Computed values

Calculations on a neutral missing Si atom (next to 2 Ge and 2 Si) in ordered Si<sub>0.5</sub>Ge<sub>0.375</sub>Sn<sub>0.125</sub> (space group Cmm2) (calculated in a cell of 32 atoms) with PBEsol yield a theoretical energy separation between the highest filled and lowest empty states of 0.000 eV. With PBEsol, we obtain for a neutral missing Ti atom (12-fold site) in CoTi<sub>5</sub> (space group P6<sub>3</sub>/mmc) (calculated in a cell of 36 atoms) (remark: doubtful: the average over energy may be far from the value at the Fermi level itself, and can even change the other way) an electronic DOS in a window of about ±0.4 eV centered on the Fermi energy of 1.240 states/eV per atom. Calculations on Sn<sub>2</sub>AuAgSc<sub>2</sub>S<sub>8</sub> (space group Imm2) with SOGGA11 yield a formation energy of -0.78 eV per atom. With r2SCAN, we obtain for the (100) face of Zn<sub>7</sub>Cu<sub>2</sub>La<sub>3</sub> (space group C2/m) (4.4 Å thick film) a work function φ of 3.16 eV.